First-principles data

Within PBEsol on r2SCAN+rVV10 geometries, a freestanding (100)-oriented cubic fluorite CeO₂ (Fm-3m) film 6 cation layers thick (double-sided H₂O adsorption, 4 per side per 29 Å² cell) (remark: not checked against measurements) is found to have an energy relative to the bulk cubic (fluorite, Fm-3m) phase and free H2O at 0 K of -251.4 meV per cation.